Within DFT-PBEsol, the band of the bend of OH bonded to Ga (mixed with the bend of OH bonded to two Zn; one mode per cell) at the reacting site before the step O-SiH2(NEt2)* + H2O → O-SiH2(OH)* + HNEt2 (earlier: SiH2(NEt2)2 binds at O-H and loses NEt2 as HNEt2) on a-InGaZnO4 with 6.9 surface OH sites per nm² (1.2 nm² per periodic cell) (remark: not checked against measurements; one small patch, and a learned potential made the glass; rough, from few k-points) is found to have an in-plane infrared intensity Ix + Iy per cell of 86 km/mol.

An N atom (in C9H17N2Zr; bonded to 2 C and Zr; one of 2 alike) of reacted ZrCp(NMe2)3 (split into C9H17FN2Zr (with F from the slab, with no bond to the surface) and C2H6N (on Si)) on (101)-oriented α-cristobalite SiO2 with 4.9 × 10¹⁴ surface F atoms/cm² (coverage = 0.61/nm2) was studied in PBEsol ΔSCF on r²SCAN+rVV10 geometries (remark: not checked against measurements; other products may be lower), where its N 1s core-level shift (CLS) vs. gas-phase CpZr(NMe2)3 N bonded to 2 C and Zr, mean of 3 alike atoms equals 0.48 eV.

An O atom (bonded to 2 In and 1 Ga at 2.01 to 2.11 Å) in amorphous oxide of In and Ga in the atomic ratio 2:1 (defect-free quenched configuration #3) was studied in r²SCAN with semicore states (remark: such values missed their lab check; a learned potential made the glass), where its ¹⁷O C_Q equals 3.51 MHz.

Pd diffusing by the vacancy mechanism in Ti2CN in No. 141 (atomically ordered alloy, impurity substituting for titanium and paired with a vacant titanium site) was studied in RPBE on r²SCAN geometries (remark: not checked against measurements), where its impurity–vacancy binding energy (positive if attractive) equals 0.25 eV.

A Se-on-O substitution in monoclinic ZrO2 in No. 14 (O site with Zr coordination number 3 and average bond distance 2.09 Å, supercell moment 0 μB for charge +2, 1 μB for charge +1, metastable atomic arrangement for charge +2) was studied in DFT-HSE06 (remark: it has rearranged away from the named sites; one charge is never the lowest (negative U); the host also self-traps holes; such barriers missed their lab check, and real ones can be far lower), where its classical barrier to hole trapping by the defect in charge state +1, from configuration-coordinate curves equals 0.13 eV and its Marcus-theory energy barrier to hole capture, initial charge +1 equals 0.08 eV.

Mg on In's site with added H (charge 0; 3.8 Å into the bixbyite In2O3 from the interface; nearest its centre are H at 1.1 Å, Mg at 1.1 Å and O at 1.4 Å) in a stack of amorphous-Al2O3/bixbyite-In2O3(001) stack was studied in PBEsol on HSE06 geometries (remark: atoms' shifts narrowly missed their lab check; one small model of the interface), where its defect-induced initial-state ΔEB(O 1s) for one atom at a distance of 4.0 Å from the defect center equals 0.05 eV.

An Au-on-As substitution in As2Se3 in No. 12 (4i Wyckoff site, 3 Se neighbours, mean distance 2.47 Å, chemical potentials set to the elemental phases) was studied in DFT-HSE06 (remark: a lower state may be missing; not checked against measurements), where its defect formation energy E^f for a mid-gap Fermi level equals 0.69 eV, its thermodynamically stable charge state at EF = E_VBM + Eg/2 equals -2 e, its E_form at the VBM (q = +2) equals 0.50 eV, its E_form at the VBM (q = +1) equals 0.66 eV, its E_form at the VBM (q = 0) equals 0.97 eV and its E_form at the VBM (q = -2) equals 1.71 eV.

In_i near the a-HfO2/a-InGaZn4O7 interface (distance to interface 1 = 0.4 Å, in a-HfO2, CN(O) = 4 at q = +3, CN(O) = 3 at q = +1) was studied in DFT-HSE06 (remark: one site in one model; one charge is only metastable; includes a wider rearrangement of the stack; the defect moves or rebonds away from this site; not converged with the cell's size; its depth differs with its charge; this method missed its lab check), where its +3/+1 trap level above the valence band edge of amorphous HfO2 equals 2.94 eV and its (+3/+1) charge transition level below the CBM of amorphous HfO2 equals 2.61 eV.

Within DFT-PBEsol, the band of the antisymmetric N-H stretch of weakly hydrogen-bonded NH2 bonded to Si (2 modes per cell) at the reacting site after the step N-H* + Mo(NtBu)2(NMe2)2 → N-Mo(NtBu)2(NMe2)* + HNMe2 on β-Si3N4(0001) with 6.0 NH2/nm² and 6.0 NH/nm² (1.5 nm² per periodic cell) (remark: the product may have lower forms) is found to have an average length of the bonds undergoing the stretching vibration of 1.022 Å.

Within HISS, interstitial H near the interface of SiO2 on Si(111) (0.8 Å into the Si from interface 1, bonded to 2 Si at charge +1, bonded to 1 Si at charge -1) (remark: one site in one model; its depth differs with its charge; the same calculation in HSE06 missed its lab check) is found to have a Fermi energy relative to the Si VBM at which charge states +1 and -1 are equally stable of 1.20 eV.

Fe on Ga's site next to Mg on Ga's site in beta-Ga2O3 in C2/m (charge 0, spin 2, on the Ga site with 6 O at a mean 2.00 Å and the Ga site with 6 O at a mean 2.00 Å, about C1 symmetry, nucleus: Fe with 6 O at 1.79 to 2.10 Å, part of the defect and with the most spin) was studied in PBEsol on HSE06 geometries (remark: transition-metal guests' couplings missed their lab check; the orbital term is left out, and may be large), where its isotropic ⁵⁷Fe hyperfine coupling constant A_iso equals -14.4 MHz and its anisotropic ⁵⁷Fe hyperfine coupling constant b (A∥ = a + 2b) equals 3.66 MHz.

Within DFT-r2SCAN, an ordered alloy with Ge on 1 of 16 W sites in W in Im-3m (neutral W15Ge cell of symmetry Pm-3m, in tension along [100], other stresses relaxed) is found to have an E_strain at tensile strain ε = 1% of 1.8 meV/atom, an E_strain at tensile strain ε = 2.5% of 11.1 meV/atom, an E_strain at tensile strain ε = 5% of 41.1 meV/atom, an E_strain at tensile strain ε = 7.5% of 85.2 meV/atom, an E_strain at tensile strain ε = 10% of 137.9 meV/atom and an E_strain at tensile strain ε = 12.5% of 194.2 meV/atom.

Within DD-PBE0 on HSE06 geometries, a C-on-Al substitution paired with a Ga-on-Al substitution in sapphire (Al2O3) (charge +2, spin 1/2, about C1 symmetry, nucleus: Al with 6 O at 1.83 to 1.97 Å, 1.86 Å from the atom with the most spin) is found to have an aluminum-27 nuclear quadrupole coupling eQV_zz/h of -2.17 MHz and a site spin magnetisation (Voronoi-cell integration) of -0.009 electrons.

An Au-on-Ti substitution in rutile TiO2 (magnetic moment 1 μB in charge state 0 and 0 μB in charge state -1, metastable configuration in charge states 0 and -1) was studied in DFT-r2SCAN (remark: one charge is never the lowest (negative U); depends on the cell's size; a lower state was found; such barriers missed their lab check, and real ones can be far lower), where its Eb,n (classical, CC diagram, q = 0 before capture) equals 0.10 eV and its Marcus electron-capture barrier, q = 0 equals 0.07 eV.

Within B3LYP-D4/C-PCM, the first intermediate in the aqueous cleavage of the Ge-N bond of GeF3-NHGe(OH)3 (a cluster model of the oxidised surface of a nitride of Ge) by water (3 further explicit waters, in pure water, associative path; at this point: adduct) is found to have a Ge–N distance to the leaving group of 1.814 Å, a Ge–O bond distance (new bond) of 1.963 Å and an angle between the newly formed bond and the leaving-group bond of 97 deg.

Within rev-vdW-DF2, the loss of one H atom from adsorbed HCOOH to the Rh(211) surface, leaving HCOO* and H*, at a chlorine precoverage of 5.6 atoms per nm² (slab cell with a surface area of 1.07 nm²) (remark: not checked against measurements) is found to have a ΔE of reaction with adsorbates at infinite separation of -0.15 eV.